First-principles data

ordered Sn₀.₁₂₅Si₀.₃₇₅Ge₀.₅ (P3m1), neutral Si vacancy (site 3 of 3), 32-atom cell, from the pure elements by PBE (remark: doubtful: it includes the strain energy of another functional's geometry) -> formation enthalpy 1.8 eV
C15 YIr₂, neutral interstitial H, 24-atom cell, Y-rich by PBEsol -> formation enthalpy 0.3 eV
ordered Ga₀.₅Al₀.₅N (Cm), neutral N vacancy (site 2 of 6), 24-atom cell, from the pure elements by PBE (remark: doubtful: it includes the strain energy of another functional's geometry) -> formation enthalpy 3.3 eV
PbCdTe₂ (lead cadmium telluride) (R3̄m), neutral Te on the Cd site, 28-atom cell, from the pure elements by MACE-MPA-0 (machine-learned potential) -> formation enthalpy 1.1 eV
Ga₄AlN₄P (R3m), neutral N vacancy (site 2 of 4), 30-atom cell, from the pure elements by PBEsol -> formation enthalpy 3.5 eV
In3Ga3As4Sb2 (P1), neutral Ga-on-As antisite (site 4 of 4), 24-atom cell, from the pure elements by PBEsol -> formation enthalpy 1.6 eV
half-Heusler LaPtBi (F-43m), neutral Pt-on-Bi antisite, 24-atom cell, from the pure elements by PET-OMat-S (machine-learned potential) -> formation enthalpy 1.4 eV
tetragonal TlInSe2 (I4/mcm), neutral Tl-on-In antisite, 32-atom cell, from the pure elements by r2SCAN (remark: doubtful: it includes the strain energy of another functional's geometry) -> formation enthalpy 1.2 eV
orthorhombic OsB₂, neutral Os vacancy, 24-atom cell, B-rich by WC (remark: doubtful: it includes the strain energy of another functional's geometry) -> formation enthalpy 2.7 eV
ordered Sn₀.₁₂₅Ge₀.₁₂₅Si₀.₇₅ (P4̄2m), neutral Sn on the Ge site, 32-atom cell, from the pure elements by PW91 (remark: doubtful: it includes the strain energy of another functional's geometry) -> formation enthalpy 0.5 eV
K₃Ta₂NbO₉ (potassium tantalum niobium oxide) (P4/mmm), neutral Ta vacancy, 30-atom cell, from the pure elements by PBEsol (remark: doubtful) -> formation enthalpy 18.7 eV
ordered Hf₁.₅Zr₀.₅CN (Pmm2), neutral Hf vacancy (site 3 of 3), 32-atom cell, from the pure elements by PBEsol -> formation enthalpy 5.3 eV
ordered Mg₀.₂₅Cd₀.₅Zn₀.₂₅S (P3m1), neutral S vacancy (next to 1 Cd and 3 Zn), 32-atom cell, from the pure elements by PBE (remark: doubtful: it includes the strain energy of another functional's geometry) -> formation enthalpy 3.5 eV
ZrTa₂C₃ (zirconium tantalum carbide) (P3̄m1), neutral interstitial H, 24-atom cell, from the pure elements by PBEsol -> formation enthalpy 1.4 eV
rhombohedral Th₂Co₁₇, neutral Co vacancy (site 4 of 4), 38-atom cell, Co-rich by PBEsol -> formation enthalpy 1.6 eV
Ge₃Br₂I₄ (P3̄m1), neutral I vacancy (site 1 of 2), 36-atom cell, from the pure elements by LDA (remark: doubtful: it includes the strain energy of another functional's geometry) -> formation enthalpy 2.9 eV
tetragonal PbTiO₃, neutral Ti vacancy, 30-atom cell, from the pure elements by SevenNet-0 (machine-learned potential) -> formation enthalpy 11.6 eV
Ge₆Si (C2/m), neutral Ge vacancy (site 5 of 6), 42-atom cell, Si-rich by PBE (remark: doubtful) -> formation enthalpy 2.3 eV
In2AlN3 (P3m1), neutral In vacancy (site 3 of 4), 36-atom cell, from the pure elements by r2SCAN -> formation enthalpy 6.3 eV
MoSi₃C₄ (Cm), neutral C on the Si site (site 5 of 6), 32-atom cell, from the pure elements by r2SCAN (remark: doubtful: it includes the strain energy of another functional's geometry) -> formation enthalpy 4.8 eV
CsCl-type LiHg, neutral Hg vacancy, 32-atom cell, Hg-rich by SevenNet-l3i5 (machine-learned potential) -> formation enthalpy 0.7 eV
ordered Mg₀.₃₇₅Zn₀.₆₂₅S (Pm), neutral Zn vacancy (site 5 of 5), 32-atom cell, from the pure elements by PBEsol -> formation enthalpy 4.3 eV
BaC₂N₂S₂ (C2/c), neutral N vacancy, 28-atom cell, from the pure elements by PBEsol -> formation enthalpy 3.6 eV
MnP-type PdSi (Pnma), neutral Si on the Pd site, 32-atom cell, Si-rich by LAK (remark: doubtful: it includes the strain energy of another functional's geometry) -> formation enthalpy 2.3 eV
TiNbC₂ (titanium niobium carbide) (R3̄m), neutral Nb vacancy, 28-atom cell, from the pure elements by r2SCAN (remark: doubtful: it includes the strain energy of another functional's geometry) -> formation enthalpy 6.1 eV
ordered GaAs₀.₇₅P₀.₂₅ (P4̄3m), neutral As vacancy, 32-atom cell, from the pure elements by PBEsol+D3 (remark: doubtful: it includes the strain energy of another functional's geometry) -> formation enthalpy 3.6 eV
intermetallic Zr₅CuSn₃ (P6₃/mcm), neutral Cu interstitial, 36-atom cell, from the pure elements by MACE-MPA-0 (machine-learned potential) -> formation enthalpy 2.3 eV
BAs, neutral B vacancy in a sheet, 32-atom cell, B-rich by PET-OMat-S (machine-learned potential) -> formation enthalpy 1.3 eV
YCo₃B₂ (yttrium cobalt boride) (P6/mmm), neutral Co on the B site, 36-atom cell, from the pure elements by PBE -> formation enthalpy 2.2 eV
SrAu2 (P6/mmm), neutral Sr vacancy, 36-atom cell, Sr-rich by revTPSS (remark: doubtful: it includes the strain energy of another functional's geometry) -> formation enthalpy 3.8 eV
NbW₂MoS₈ (niobium tungsten molybdenum sulfide) (Pmm2), neutral S vacancy (site 4 of 4), 24-atom cell, from the pure elements by PBE (remark: doubtful: it includes the strain energy of another functional's geometry) -> formation enthalpy 3.1 eV
ordered Ge₁.₅Si₁.₅N₄ (R3̄m), neutral Ge vacancy (4-fold site), 28-atom cell, from the pure elements by PBE -> formation enthalpy 7.5 eV